formula; space group; case; method; remark; result
IrSb3 (iridium triantimonide); Im-3; 600 K; DFT (r2SCAN); -; "median mean free path of heat carriers 120 nm; median vg (heat carriers) 2.4 km/s; thermal-conductivity-weighted median phonon lifetime 35 ps"
Bi2TeI; R-3m; -; HSE06 + SOC; -; "thermopower S (undoped, a direction, 300 K) 5 μV/K; Seebeck coefficient along c at zero doping and T = 300 K 118 μV/K; Seebeck coefficient along c at zero doping and T = 600 K 23 μV/K; Seebeck coefficient along c at zero doping and T = 900 K -49 μV/K"
WIr; P4/mmm; -; DFT (r2SCAN); -; "main component Vzz of the EFG tensor at Ir -5.33 ×10²¹ V/m²; asymmetry parameter η of the Ir EFG tensor 0.00; absolute value of the nuclear quadrupole coupling constant of iridium 105 MHz; highest Ir NQR frequency 52.6 MHz"
CoNi6Rh2; C2/m; -; r2SCAN + SOC; -; "m_orb(Co) for M ∥ [2 0 −3] 0.088 Bohr magnetons; m_orb(Rh) for M ∥ [2 0 −3] 0.047 Bohr magnetons; μ_orb of Rh (spins ∥ b) 0.045 Bohr magnetons"
HfSiTe (hafnium silicon telluride); P4/nmm; valence-band holes; HSE06 + SOC; -; Seebeck coefficient at 900 K and a carrier concentration of 1e+20 cm⁻³ -3 μV/K
IrAsBr2; P3m1; -; r2SCAN+rVV10; -; "main component Vzz of the EFG tensor at Ir -0.40 ×10²¹ V/m²; asymmetry parameter η of the Ir EFG tensor 0.00; absolute value of the nuclear quadrupole coupling constant of iridium 7.84 MHz; highest Ir NQR frequency 3.92 MHz"
SrTiO3 (strontium titanium trioxide); Imma; Al_Ti center, Δμ at the growth limit of lowest defect ΔHf; r2SCAN with HSE06 band edges; By its imaginary polar vibration the perfect crystal would distort at 0 K, and these numbers are for the undistorted form; formation energy ΔEf with the Fermi level at the center of the bandgap -0.08 eV
Ca2CuAu3Ga4; P-4m2; -; DFT (r2SCAN); -; elastic stiffness C44 14.7 GPa
CrMnRuSi; I-4m2; -; DFT (r2SCAN); -; "main component Vzz of the EFG tensor at Cr -3.91 ×10²¹ V/m²; asymmetry parameter η of the Cr EFG tensor 0.00; absolute value of the nuclear quadrupole coupling constant of chromium 14.2 MHz; highest Cr NQR frequency 7.09 MHz; main component Vzz of the EFG tensor at Mn 2.50 ×10²¹ V/m²; asymmetry parameter η of the Mn EFG tensor 0.00"
KScO2; R-3m; K_i center, Δμ at the growth limit of lowest defect ΔHf; r2SCAN with HSE06 band edges; further charges may be stable; "formation energy (charge +1, Fermi level at VBM) 0.83 eV; formation energy (charge 0, Fermi level at VBM) 5.69 eV"
CsRbBiF6; P-31c; -; r2SCAN shifted to the HSE06 gap; -; "calculated blueshift of the absorption onset from the bandgap 0.02 eV; E_onset (direct absorption, α = 10/μm) 1.64 eV; ideal solar conversion efficiency of a 0.5 micron thick PV cell without phonon-assisted absorption 4.2 %"
CaAgAs (10-10) [P-62m]/MoS2 (0001) [P6_3/mmc]; -; -; r2SCAN+rVV10 with HSE06 band edges; this method missed its lab check; conduction band step from MoS2 to CaAgAs -0.24 eV
VCuAu; P4/nmm; 197Au Mössbauer effect; DFT (r2SCAN); -; Mössbauer quadrupole splitting of gold -0.19 mm/s
amorphous Sc0.6Al0.4O1.5 on AlGaAs2; -; -; DFT (r2SCAN); "a learned potential made the glass; this method failed its lab check"; "mass density of the insulator 3.443 g/cc; ion-clamped dielectric constant of the insulator 3.622"
Gd3RhAu2In3; P-62m; 197Au Mössbauer effect; DFT (r2SCAN); -; "Mössbauer quadrupole splitting of gold 3.13 mm/s; main component Vzz of the EFG tensor at Au 29.5 ×10²¹ V/m²; asymmetry parameter η of the Au EFG tensor 0.07"
MoC (10-11) [P-6m2]/BiOF (001) [P4/nmm] stack; -; -; r2SCAN+rVV10 with HSE06 band edges; this method failed a lab check: a barrier's change between two metals on one substrate; electron barrier height -0.03 eV
amorphous Si16Sb8Se76; -; -; hybrid DFT (HSE06); "a learned potential made the glass; the network and its density may be an artifact of the potential"; calculated band gap excluding tail states 2.372 eV
Zn2AlO2N; Cmc2_1; S_N center, μi fixed by the host's decomposition phases; r2SCAN with HSE06 band edges; further charges may be stable; formation energy (charge +1, Fermi level at VBM) -0.04 eV
K2AmTeO6; Fm-3m; -; DFT (r2SCAN); -; "width of the fully spin-polarized energy window below the VBM 0.58 eV; onset of opposite-spin states above the bottom of the conduction band 1.93 eV"
Y2FeRh2Ir2B4; Fmmm; -; DFT (r2SCAN); -; asymmetry parameter η of the Fe EFG tensor 0.56
Sm3Au3Bi4; I-43d; Bi_i center; hybrid DFT (HSE06); 4f levels left out; "transition level ε(3+/2+) measured from the VBM 0.31 eV; transition level ε(3+/2+) measured down from the CBM 0.46 eV; transition level ε(2+/1+) measured from the VBM 0.33 eV; transition level ε(2+/1+) measured down from the CBM 0.44 eV"
Fe3RhAl4; P4/mmm; -; DFT (r2SCAN); -; "main component Vzz of the EFG tensor at Rh 10.1 ×10²¹ V/m²; asymmetry parameter η of the Rh EFG tensor 0.00"
Sb2TeSe2; R-3m; valence-band holes; r2SCAN + SOC; The undoped crystal's own electrons and holes change the coefficient by 10 μV/K or more up to 10¹⁹ per cm³ at 600 K and up to 10²⁰ at 900 K, and the second set's often at heavier doping and lower temperature too. Those values, of which some even have their sign reversed, hang on the gap, and on giving electrons and holes the same relaxation time. r2SCAN usually makes a gap too narrow. HSE06 gives these bands a gap of 0.50 eV; "Seebeck coefficient at 900 K and a carrier concentration of 1e+18 cm⁻³ -9 μV/K; Seebeck coefficient at 900 K and a carrier concentration of 1e+19 cm⁻³ 162 μV/K"
GdCo5; P6/mmm; 155Gd Mössbauer effect; DFT (r2SCAN); -; "main component Vzz of the EFG tensor at Gd 15.8 ×10²¹ V/m²; asymmetry parameter η of the Gd EFG tensor 0.21"